PBEsol gives orthorhombic MnRhAsO (Pmmn) (up-up-down-down antiferromagnetic order) a density of states N(E) averaged over approximately E$_F$ ± 0.4 eV of 0.456 states/eV per atom, a maximum local spin moment of 3.824 μB and an energy difference ΔE with respect to the FM-initialised solution of -42.43 meV per Mn atom.
PBEsol gives Ti5CuNi2 (P42/mmc) a density of states N(E) averaged over approximately E$_F$ ± 0.4 eV of 1.493 states/eV per atom, a frequency of the highest optical mode at Γ in the computed cell of 280.5 cm-1 and an energy relative to the ordered I4/mmm structure of -3.361 meV/atom.
LDA predicts that Nb<sub>2</sub>S<sub>8</sub>VW (Pmm2, no. 25) has a density of states N(E) averaged over approximately E$_F$ ± 0.4 eV of 0.625 states/eV per atom and a maximum local spin moment of 0.000 μB.
TM gives Ni5PtCu10 (Cmmm) (remark: doubtful) a density of states N(E) averaged over approximately E$_F$ ± 0.4 eV of 1.054 states/eV per atom.
PBEsol predicts that tetragonal diiron silicide (P4/mmm) (nonmagnetic calculation) has a density of states N(E) averaged over approximately E$_F$ ± 0.4 eV of 1.179 states/eV per atom and a total energy with respect to the ferromagnetically initialised solution of 117.4 meV per Fe atom.
LDA predicts that tetragonal IrGa$_4$Al (I4/mcm) (biaxial ε$_∥$ = -1.2%, (001) plane) (remark: doubtful: the result may owe much to the strain of another method's geometry) has a density of states N(E) averaged over approximately E$_F$ ± 0.4 eV of 0.371 states/eV per atom.
PBEsol gives orthorhombic ordered TaPdGe$_{0.5}$Si$_{0.5}$ (Pmc2$_1$) a density of states N(E) averaged over approximately E$_F$ ± 0.4 eV of 0.525 states/eV per atom.
MS1 gives hexagonal Ta$_2$Nb$_2$MoP$_5$ (P$\bar{6}$m2) (ordering with P$\bar{6}$m2 symmetry, 20% of pairs unlike) a density of states N(E) averaged over approximately E$_F$ ± 0.4 eV of 0.286 states/eV per atom.
r²SCAN+D3(BJ) gives hexagonal TaNb$_2$MoS$_8$ (P$\bar{6}$m2) (+4.5% strain applied along the [1$\bar{1}$00] axis) a density of states N(E) averaged over approximately E$_F$ ± 0.4 eV of 0.509 states/eV per atom, an E$_{strained}$ − E$_{unstrained}$ of 19.50 meV/atom and a longitudinal stress in uniaxial tension (+) or compression (−) of 7.384 GPa.
AM05 gives trigonal Nb$_3$Si$_5$C$_8$ (P3m1) a density of states N(E) averaged over approximately E$_F$ ± 0.4 eV of 0.350 states/eV per atom.
LAK predicts that hexagonal V$_3$Nb$_3$Ge$_2$Si (P$\bar{6}$2m) (ferromagnetic) has a density of states N(E) averaged over approximately E$_F$ ± 0.4 eV of 0.319 states/eV per atom, a near-E$_F$ spin polarization of -13.35 % and a maximum local spin moment of 1.523 μB.
optB88-vdW predicts that orthorhombic Pt$_5$Cu$_7$ (Cmmm) has a density of states N(E) averaged over approximately E$_F$ ± 0.4 eV of 0.609 states/eV per atom.
r2SCAN gives monoclinic Hf$_2$VWNi$_2$Si$_6$ (Cm) (remark: doubtful: the average over energy may be far from the value at the Fermi level itself, and can even change the other way) a density of states N(E) averaged over approximately E$_F$ ± 0.4 eV of 0.468 states/eV per atom.
PBEsol gives monoclinic Sn$_3$Bi$_2$Se$_3$Te$_3$ (C2/m) a density of states N(E) averaged over approximately E$_F$ ± 0.4 eV of 0.308 states/eV per atom.
PBEsol gives tetragonal MnFeCo$_6$Ga$_4$ (I4/mmm) a density of states N(E) averaged over approximately E$_F$ ± 0.4 eV of 0.573 states/eV per atom, a near-E$_F$ spin polarization of 19.12 % and a maximum local spin moment of 2.888 μB.
Experimentally, Fe (Im-3m) has an ordered moment of 2.18 μB (for Fe, spin moment, 3d plus 4s, neutron diffraction). LDA gives alpha-iron (ferromagnetic alignment) a density of states N(E) averaged over approximately E$_F$ ± 0.4 eV of 1.082 states/eV per atom, a near-E$_F$ spin polarization of 26.89 % and a maximum local spin moment of 1.982 μB.
r²SCAN-L gives orthorhombic VSe$_5$ (Cmcm) (ferromagnetic) (remark: doubtful) a density of states N(E) averaged over approximately E$_F$ ± 0.4 eV of 0.181 states/eV per atom.
rev-vdW-DF2 predicts that trigonal SnTeSe (P$\bar{3}$m1) has a density of states N(E) averaged over approximately E$_F$ ± 0.4 eV of 0.508 states/eV per atom.
r2SCAN predicts that monoclinic Cr$_7$Te$_8$ (C2/m) has a density of states N(E) averaged over approximately E$_F$ ± 0.4 eV of 0.371 states/eV per atom, a near-E$_F$ spin polarization of 72.04 % and a maximum local spin moment of 3.757 μB.
r²SCAN+D3(BJ) predicts that the tin vanadium rhenium sulfide Sn2VReS8 (Imm2) has a density of states N(E) averaged over approximately E$_F$ ± 0.4 eV of 0.132 states/eV per atom.
optB88-vdW gives TiIrO4 (Pmmm) a density of states N(E) averaged over approximately E$_F$ ± 0.4 eV of 0.319 states/eV per atom.
MGGAC gives HfTaTi2O8 (C2/m) a density of states N(E) averaged over approximately E$_F$ ± 0.4 eV of 0.198 states/eV per atom, a near-E$_F$ spin polarization of 88.74 % and a maximum local spin moment of 0.437 μB.
PBEsol gives tetragonal YbFe$_2$Ge$_2$ (I4/mmm) (AFM, alternating (110) planes) a density of states N(E) averaged over approximately E$_F$ ± 0.4 eV of 2.891 states/eV per atom, a maximum local spin moment of 1.163 μB and a total energy with respect to the ferromagnetically initialised solution of 7.29 meV per Fe atom.
optPBE-vdW gives monoclinic Cu$_2$ZnGeSTe$_3$ (Cm) a density of states N(E) averaged over approximately E$_F$ ± 0.4 eV of 0.153 states/eV per atom.